DFT results

Task: estimate the r2SCAN result for Zn3Ta2N3 (#166).
Answer: theoretical density 9.90 g cm⁻³, signed distance to the hull of all other phases (positive above) 141 meV/atom, cohesive energy Ec 4.98 eV per atom and DOS at the Fermi level 0.31 per eV per atom

Task: estimate the r²SCAN+rVV10 result for Os3Te2Se4 (#61).
Answer: theoretical density 10.96 g cm⁻³, signed distance to the hull of all other phases (positive above) 84 meV/atom and cohesive energy Ec 4.78 eV per atom

Q: What does r²SCAN+U give for ordered Zr0.5Ti0.5VO3 (#146)?
A: The theoretical density is 5.00 g cm⁻³ and the signed distance to the hull of all other phases (positive above) is 37 meV/atom.

Task: estimate the r2SCAN result for HgAs4 (#92).
Answer: theoretical density 6.62 g cm⁻³ and cohesive energy Ec 2.34 eV per atom

Q: What does r2SCAN give for KCa3N12 (#191)?
A: The theoretical density is 2.53 g cm⁻³, the signed distance to the hull of all other phases (positive above) is 14 meV/atom, the cohesive energy Ec is 4.44 eV per atom and the DOS at the Fermi level is 0.48 per eV per atom.

Task: estimate the r2SCAN result for ordered K1.5Na0.5BeF4 (#164).
Answer: theoretical density 2.68 g cm⁻³, signed distance to the hull of all other phases (positive above) -3 meV/atom and cohesive energy Ec 4.61 eV per atom

Task: estimate the r2SCAN result for TaNiB2 (Pnma).
Answer: theoretical density 11.46 g cm⁻³, signed distance to the hull of all other phases (positive above) -49 meV/atom, cohesive energy Ec 6.92 eV per atom and DOS at the Fermi level 0.21 per eV per atom
As measured, TaNiB2 (phase not stated) has a density of 10.1 g/cm³.

Q: What does r2SCAN give for Hf2TiB4N (#166)?
A: The theoretical density is 9.76 g cm⁻³, the signed distance to the hull of all other phases (positive above) is 43 meV/atom, the cohesive energy Ec is 7.13 eV per atom and the DOS at the Fermi level is 0.19 per eV per atom.

Q: What does r²SCAN+U give for Tl2NiMnO6 (R3)?
A: The theoretical density is 8.72 g cm⁻³ and the signed distance to the hull of all other phases (positive above) is 74 meV/atom.

Task: estimate the r2SCAN result for rocksalt magnesium sulphide (#225).
Answer: theoretical density 2.67 g cm⁻³, signed distance to the hull of all other phases (positive above) -843 meV/atom and cohesive energy Ec 4.00 eV per atom
In the lab, it shows a density of 2.68 g/cm³ (cubic, theoretical density) and a cohesive energy of 739 kJ/mol, or 3.83 eV per atom (heats of formation).

Task: estimate the r²SCAN+rVV10 result for Sc3PbBiTe (#186).
Answer: theoretical density 7.06 g cm⁻³, signed distance to the hull of all other phases (positive above) 42 meV/atom, cohesive energy Ec 4.36 eV per atom and DOS at the Fermi level 0.54 per eV per atom

Task: estimate the r²SCAN+U result for Nb2VO4 (#60).
Answer: theoretical density 6.21 g cm⁻³ and signed distance to the hull of all other phases (positive above) 7 meV/atom

Q: What does r2SCAN give for CoFe2S3 (#59)?
A: The theoretical density is 3.88 g cm⁻³, the signed distance to the hull of all other phases (positive above) is 34 meV/atom and the cohesive energy Ec is 4.32 eV per atom.

Task: estimate the r2SCAN result for scheelite-type hafnium orthosilicate (#88).
Answer: theoretical density 7.71 g cm⁻³, signed distance to the hull of all other phases (positive above) 71 meV/atom and cohesive energy Ec 7.11 eV per atom
Experiment gives HfSiO4 (I41/a) a density of 7.76 g/cm³ (scheelite type).

Q: What does r2SCAN give for Be18Si5C14 (P-4m2)?
A: The theoretical density is 2.74 g cm⁻³, the signed distance to the hull of all other phases (positive above) is 30 meV/atom and the cohesive energy Ec is 5.62 eV per atom.

Q: What does r2SCAN give for ordered CdSe0.75S0.25 (#31)?
A: The theoretical density is 5.34 g cm⁻³, the signed distance to the hull of all other phases (positive above) is 2 meV/atom and the cohesive energy Ec is 2.63 eV per atom.